With r2SCAN+SOC, we obtain for a neutral tantalum-on-silicon antisite (site 3 of 4) in TaSi2C3 (Cm, no. 8) (36-atom supercell, referenced to the pure elements) (remark: doubtful: it includes the strain energy of another functional's geometry) a formation enthalpy of 0.52 eV.
With GGA-PBEsol, we obtain for a neutral Ba vacancy (site 1 of 3) in Ba5AuAg4 (P4/mmm) (40-atom cell, from the pure elements) (remark: doubtful) a formation enthalpy of 1.41 eV.
Calculations on the neutral zirconium vacancy in SnAuZr6 (Pm-3, no. 200) (32-atom supercell, referenced to the pure elements) with HSE (remark: doubtful: it includes the strain energy of another functional's geometry) yield a formation enthalpy of 2.60 eV.
With r²SCAN, we obtain for the neutral selenium vacancy (site 3 of 3) in FeAg2GeSe4 (Pmn21, no. 31) (32-atom supercell, referenced to the pure elements) (remark: doubtful: it includes the strain energy of another functional's geometry) a formation enthalpy of 2.02 eV.
Calculations on a neutral Ar interstitial in YZrZn (Cmcm) (36-atom cell, from the pure elements) with HSE (remark: doubtful: it includes the strain energy of another functional's geometry) yield a formation enthalpy of 5.18 eV.
Calculations on the neutral germanium vacancy (next to 3 Ge and 1 Si) in SiGe (Imm2, no. 44) (32-site supercell, μ_Ge at the Ge-rich limit) with GGA-PBEsol yield a formation enthalpy of 2.61 eV.
Calculations on the neutral indium vacancy (site 7 of 8) in In8P7Sb (R3m, no. 160) (48-atom supercell, referenced to the pure elements) with r2SCAN+rVV10 (remark: doubtful: it includes the strain energy of another functional's geometry) yield a formation enthalpy of 1.67 eV.
With vdW-DF-cx, we obtain for a neutral iron self-interstitial in FeBaS2O8 (P-3, no. 147) (36-atom supercell, referenced to the pure elements) (remark: doubtful: it includes the strain energy of another functional's geometry) a formation enthalpy of 2.26 eV.
With BEEF-vdW, we obtain for a neutral Cs-on-Rb antisite in Cs2RbGaF6 (Fm-3m) (40-atom cell, from the pure elements) (remark: doubtful: it includes the strain energy of another functional's geometry) a formation enthalpy of 0.70 eV.
Calculations on a neutral germanium-on-aluminum antisite (next to 11 Al and 1 Ge) in Al8Ge (I4/mmm, no. 139) (27-site supercell, μ_Ge at the Ge-rich limit) with DFT-LDA (remark: doubtful: it includes the strain energy of another functional's geometry) yield a formation enthalpy of 0.34 eV.
Calculations on a neutral S vacancy (site 2 of 4) in TaW2S4Se2 (Cm) (27-atom cell, from the pure elements) with r2SCAN+D3(BJ) yield a formation enthalpy of 3.54 eV.
Calculations on a neutral molybdenum-on-copper antisite in Al2CuMo (P4/mmm, no. 123) (32-atom supercell, referenced to the pure elements) with HSE (remark: doubtful: it includes the strain energy of another functional's geometry) yield a formation enthalpy of 1.69 eV.
Calculations on the neutral rubidium vacancy in Rb2SiH5F (I4mm, no. 107) (36-atom supercell, referenced to the pure elements) with r²SCAN yield a formation enthalpy of 3.92 eV.
With MACE-MPA-0 (machine-learned potential), we obtain for a neutral Cu vacancy in Cu6NbO8 (Fm-3m) (30-atom cell, from the pure elements) a formation enthalpy of 0.31 eV.
Calculations on a neutral tellurium-on-selenium antisite in NbRb3Se3Te (R3m, no. 160) (32-atom supercell, referenced to the pure elements) with GGA-PBEsol yield a formation enthalpy of 0.68 eV.
With GGA-PBEsol, we obtain for a neutral Se interstitial in Zr6CoSe2 (P31m) (27-atom cell, from the pure elements) a formation enthalpy of 1.93 eV.
Calculations on a neutral magnesium-on-rhodium antisite (next to 2 In and 6 Mg) in InRh3Mg2 (Cmmm, no. 65) (54-atom supercell, referenced to the pure elements) with OFR2 (remark: doubtful: it includes the strain energy of another functional's geometry) yield a formation enthalpy of 0.09 eV.
Calculations on a neutral nickel-on-titanium antisite (next to 4 Co, 2 Ni and 5 Si) in NiCoTi2Si2 (Pmc21, no. 26) (24-atom supercell, referenced to the pure elements) with HSE (remark: doubtful: it includes the strain energy of another functional's geometry) yield a formation enthalpy of 1.93 eV.
With DFT-LDA, we obtain for a neutral antimony self-interstitial in Ga3In4Sb7 (R3, no. 146) (28-atom supercell, referenced to the pure elements) (remark: doubtful: it includes the strain energy of another functional's geometry) a formation enthalpy of 2.26 eV.
Calculations on a neutral Sb-on-Ir antisite (site 3 of 3) in Sr2Ir4SnSb3 (P-4m2) (30-atom cell, from the pure elements) with HSE (remark: doubtful: it includes the strain energy of another functional's geometry) yield a formation enthalpy of 1.79 eV.
Calculations on the neutral yttrium vacancy (next to 1 P, 2 Pt and 3 Se) in Pt3Y8PSe4 (R-3m, no. 166) (32-atom supercell, referenced to the pure elements) with HSE (remark: doubtful: it includes the strain energy of another functional's geometry) yield a formation enthalpy of 2.87 eV.
With vdW-DF2, we obtain for the neutral silicon vacancy (site 2 of 2) in BeMgSi2As4 (I-4, no. 82) (64-atom supercell, referenced to the pure elements) (remark: doubtful: it includes the strain energy of another functional's geometry) a formation enthalpy of 2.60 eV.
Calculations on the neutral barium vacancy in Pd4ScBa2Sb3 (P-4m2, no. 115) (30-atom supercell, referenced to the pure elements) with GGA-PBEsol yield a formation enthalpy of 3.44 eV.
Calculations on the neutral hydrogen interstitial in Sn8La2Mg (P4/mmm, no. 123) (33-atom supercell, referenced to the pure elements) with r²SCAN (remark: doubtful) yield a formation enthalpy of 0.46 eV.